First-principles data

We ran HSE06 (partly with r²SCAN force constants) + T-matrix and Boltzmann transport on an As(i) center in carbon (C) [Fd-3m, No. 227] (q = +2, S = 1/2, no scattering by free electrons or holes) (remark: the same calculation in r2SCAN missed its lab check on dopants that give free carriers; leaves out scattering by the defect's spin or reorientation; from a small supercell, whose images affect the defect strongly) and found that its defect concentration for a 10% reduction in lattice thermal conductivity at 300 K is 6.9e+17 per cm³ and its defect concentration for a 50% reduction in lattice thermal conductivity at 300 K is 1e+19 per cm³.
We ran PBEsol (partly with r²SCAN force constants) + T-matrix and Boltzmann transport on a W(In) center in IGZO (ZnInGaO4) [R3m, No. 160] (ordered structure, charge state +3, phonon-carrier scattering neglected, directionally averaged) (remark: the same calculation in r2SCAN missed its lab check on dopants that give free carriers; the defect's scattering is probably a little low; the change in the bonds probably reaches beyond the atoms calculated; the real, disordered material conducts heat much less well) and found that its defect concentration for a 10% reduction in lattice thermal conductivity at 300 K is 1.2e+19 per cm³ and its defect concentration for a 50% reduction in lattice thermal conductivity at 300 K is 2.5e+20 per cm³.
We ran r²SCAN + T-matrix and Boltzmann transport on a S(C) center in 3C-carborundum (charge state +2, free-carrier scattering neglected) (remark: this method missed its lab check on dopants that give free carriers; the defect's scattering is probably a little low; may not be converged in the phonon mesh) and found that its defect concentration for a 10% reduction in lattice thermal conductivity at 300 K is 9.7e+18 per cm³ and its defect concentration for a 50% reduction in lattice thermal conductivity at 300 K is 2.6e+20 per cm³.
When Cu on Ga's site in wurtzite GaN [P63mc] (charge -1, 1 unpaired electron, no free-carrier scattering, averaged over directions) is calculated with PBEsol (partly with r²SCAN force constants) + T-matrix and Boltzmann transport (remark: the same calculation in r2SCAN missed its lab check on dopants that give free carriers; the defect's scattering is probably a little low; leaves out scattering by the defect's spin or reorientation; sensitive to a small gap between the defect's levels), the defect concentration for a 10% reduction in lattice thermal conductivity at 300 K is 1e+18 per cm³ and the defect concentration for a 50% reduction in lattice thermal conductivity at 300 K is 2.6e+19 per cm³.
We ran PBEsol (partly with r²SCAN force constants) + T-matrix and Boltzmann transport on a H(i) center in magnesium monoxide (MgO) (charge state +1, free-carrier scattering neglected) (remark: the same calculation in r2SCAN missed its lab check on dopants that give free carriers; the defect's scattering is probably a little low) and found that its defect concentration for a 10% reduction in lattice thermal conductivity at 300 K is 3.5e+19 per cm³ and its defect concentration for a 50% reduction in lattice thermal conductivity at 300 K is 5.2e+20 per cm³.
When a vacancy on the O sublattice of monoclinic hafnium(IV) oxide [P21/c, No. 14] (fourfold-coordinated O site, +2 charge state, free-carrier scattering neglected, directionally averaged) is calculated with HSE06 (partly with r²SCAN force constants) + T-matrix and Boltzmann transport (remark: the same calculation in r2SCAN missed its lab check on dopants that give free carriers; the defect's scattering is probably a little low; the host's anharmonic force constants fit less well than usual; a lower structure may have been missed; this charge state may not be the stable one), the defect concentration for a 10% reduction in lattice thermal conductivity at 300 K is 3.3e+19 per cm³ and the defect concentration for a 50% reduction in lattice thermal conductivity at 300 K is 5.2e+20 per cm³.
We ran r²SCAN + T-matrix and Boltzmann transport on Rh on In's site in bixbyite In2O3 [Ia-3] (S6-symmetric In site, neutral) (remark: this method missed its lab check) and found that its defect concentration for a 10% reduction in lattice thermal conductivity at 300 K is 3.6e+20 per cm³.
When an As(Al) center in aluminium nitride (AlN) (-2 charge state, As relaxed off-center, excluding scattering by free carriers, orientationally averaged) is calculated with r²SCAN + T-matrix and Boltzmann transport (remark: this method missed its lab check on dopants that give free carriers; the defect's scattering is probably a little low), the defect concentration for a 10% reduction in lattice thermal conductivity at 300 K is 1.7e+18 per cm³ and the defect concentration for a 50% reduction in lattice thermal conductivity at 300 K is 2.5e+19 per cm³.
We ran HSE06 (partly with r²SCAN force constants) + T-matrix and Boltzmann transport on an Au(Si) center in beta-trisilicon tetranitride [P63/m, No. 176] (-3 charge state, Au relaxed off-center, excluding scattering by free carriers, orientationally averaged) (remark: the same calculation in r2SCAN missed its lab check on dopants that give free carriers; the defect's scattering is probably a little low; this method makes the pure crystal's conductivity far too high; a defect's relative effect may be much too large) and found that its defect concentration for a 10% reduction in lattice thermal conductivity at 300 K is 1e+18 per cm³ and its defect concentration for a 50% reduction in lattice thermal conductivity at 300 K is 1.9e+19 per cm³.
When a Sc(In) center in indium monoarsenide (InAs) (neutral charge state) is calculated with r²SCAN + T-matrix and Boltzmann transport (remark: this method missed its lab check; the host's gap nearly or wholly closes in this functional), the defect concentration for a 10% reduction in lattice thermal conductivity at 300 K is 1.4e+19 per cm³ and the defect concentration for a 50% reduction in lattice thermal conductivity at 300 K is 2.2e+20 per cm³.
We ran r²SCAN + T-matrix and Boltzmann transport on interstitial H in zinc-blende BP [F-43m] (charge -1, no free-carrier scattering) (remark: this method missed its lab check on dopants that give free carriers) and found that its defect concentration for a 10% reduction in lattice thermal conductivity at 300 K is 7.7e+18 per cm³ and its defect concentration for a 50% reduction in lattice thermal conductivity at 300 K is 2.4e+20 per cm³.
When a Sb(B) center in zinc-blende boron nitride (q = +1, S = 1/2, no scattering by free electrons or holes) is calculated with HSE06 (partly with r²SCAN force constants) + T-matrix and Boltzmann transport (remark: the same calculation in r2SCAN missed its lab check on dopants that give free carriers; the defect's scattering is probably a little low; leaves out scattering by the defect's spin or reorientation; from a small supercell, whose images affect the defect strongly), the defect concentration for a 10% reduction in lattice thermal conductivity at 300 K is 2.1e+18 per cm³ and the defect concentration for a 50% reduction in lattice thermal conductivity at 300 K is 3.7e+19 per cm³.
When a Mg(Ge) center in germanium (Ge) (charge state -2, free-carrier scattering neglected) is calculated with r²SCAN + T-matrix and Boltzmann transport (remark: this method missed its lab check on dopants that give free carriers), the defect concentration for a 10% reduction in lattice thermal conductivity at 300 K is 8.8e+18 per cm³ and the defect concentration for a 50% reduction in lattice thermal conductivity at 300 K is 1.7e+20 per cm³.
When a Fe(Ge) center in zinc-blende Ge0.5Si0.5 (ordered model, charge q = 0) is calculated with r²SCAN + T-matrix and Boltzmann transport (remark: this method missed its lab check; the real, disordered material conducts heat much less well), the defect concentration for a 10% reduction in lattice thermal conductivity at 300 K is 1.9e+19 per cm³ and the defect concentration for a 50% reduction in lattice thermal conductivity at 300 K is 2.3e+20 per cm³.
When C on Be's site in wurtzite BeO [P63mc] (charge +2, no free-carrier scattering, averaged over directions) is calculated with r²SCAN + T-matrix and Boltzmann transport (remark: this method missed its lab check on dopants that give free carriers; the defect's scattering is probably a little low), the defect concentration for a 10% reduction in lattice thermal conductivity at 300 K is 6.5e+18 per cm³ and the defect concentration for a 50% reduction in lattice thermal conductivity at 300 K is 9.9e+19 per cm³.
We ran PBEsol (partly with r²SCAN force constants) + T-matrix and Boltzmann transport on Sn on In's site in wurtzite InN [P63mc] (charge +1, no free-carrier scattering, averaged over directions) (remark: the same calculation in r2SCAN missed its lab check on dopants that give free carriers; the defect's scattering is probably a little low; the host's gap nearly or wholly closes in this functional) and found that its defect concentration for a 10% reduction in lattice thermal conductivity at 300 K is 5.3e+19 per cm³ and its defect concentration for a 50% reduction in lattice thermal conductivity at 300 K is 8.9e+20 per cm³.
We ran PBEsol (partly with r²SCAN force constants) + T-matrix and Boltzmann transport on an Al(Ga) center in corundum-type gallium sesquioxide (neutral defect, directionally averaged) (remark: the same calculation in r2SCAN missed its lab check) and found that its defect concentration for a 10% reduction in lattice thermal conductivity at 300 K is 4.5e+20 per cm³.
When a vacancy on the As sublattice of gallium monoarsenide (GaAs) (charge state +3, free-carrier scattering neglected) is calculated with PBEsol (partly with r²SCAN force constants) + T-matrix and Boltzmann transport (remark: the same calculation in r2SCAN missed its lab check on dopants that give free carriers; the defect's scattering is probably a little low; a lower structure may have been missed; this charge state may not be the stable one), the defect concentration for a 10% reduction in lattice thermal conductivity at 300 K is 3.2e+18 per cm³ and the defect concentration for a 50% reduction in lattice thermal conductivity at 300 K is 5e+19 per cm³.
We ran HSE06 (partly with r²SCAN force constants) + T-matrix and Boltzmann transport on vanadium incorporated on the aluminum sublattice in aluminium arsenide (AlAs) (charge state 0, 2 unpaired spins) (remark: the same calculation in r2SCAN missed its lab check; leaves out scattering by the defect's spin or reorientation) and found that its defect concentration for a 10% reduction in lattice thermal conductivity at 300 K is 9.9e+18 per cm³ and its defect concentration for a 50% reduction in lattice thermal conductivity at 300 K is 1.4e+20 per cm³.
We ran r²SCAN + T-matrix and Boltzmann transport on a Ca(Sn) center in rutile tin(IV) oxide [P42/mnm, No. 136] (q = -2, without phonon-carrier scattering, orientational average) (remark: this method missed its lab check on dopants that give free carriers; the defect's scattering is probably a little low) and found that its defect concentration for a 10% reduction in lattice thermal conductivity at 300 K is 3.9e+19 per cm³ and its defect concentration for a 50% reduction in lattice thermal conductivity at 300 K is 6.1e+20 per cm³.
When a H(As) center in zinc-blende boron monoarsenide (charge-neutral defect, H displaced from the lattice site after relaxation) is calculated with PBEsol (partly with r²SCAN force constants) + T-matrix and Boltzmann transport (remark: the same calculation in r2SCAN missed its lab check; from a small supercell, whose images affect the defect strongly), the defect concentration for a 10% reduction in lattice thermal conductivity at 300 K is 3.5e+17 per cm³ and the defect concentration for a 50% reduction in lattice thermal conductivity at 300 K is 3.5e+18 per cm³.
We ran r²SCAN + T-matrix and Boltzmann transport on interstitial Ti in diamond cubic Si [Fd-3m] (charge +1, 3 unpaired electrons, no free-carrier scattering) (remark: this method missed its lab check on dopants that give free carriers; leaves out scattering by the defect's spin or reorientation) and found that its defect concentration for a 10% reduction in lattice thermal conductivity at 300 K is 1.2e+19 per cm³ and its defect concentration for a 50% reduction in lattice thermal conductivity at 300 K is 1.7e+20 per cm³.
We ran PBEsol (partly with r²SCAN force constants) + T-matrix and Boltzmann transport on an Al(Ga) center in gallium monophosphide (GaP) (neutral charge state) (remark: the same calculation in r2SCAN missed its lab check) and found that its defect concentration for a 10% reduction in lattice thermal conductivity at 300 K is 2.6e+19 per cm³ and its defect concentration for a 50% reduction in lattice thermal conductivity at 300 K is 3.6e+20 per cm³.
We ran HSE06 (partly with r²SCAN force constants) + T-matrix and Boltzmann transport on O on P's site in zinc-blende InP [F-43m] (charge +1, no free-carrier scattering) (remark: the same calculation in r2SCAN missed its lab check on dopants that give free carriers; the defect's scattering is probably a little low; the change in the bonds probably reaches beyond the atoms calculated) and found that its defect concentration for a 10% reduction in lattice thermal conductivity at 300 K is 1.5e+19 per cm³ and its defect concentration for a 50% reduction in lattice thermal conductivity at 300 K is 2.2e+20 per cm³.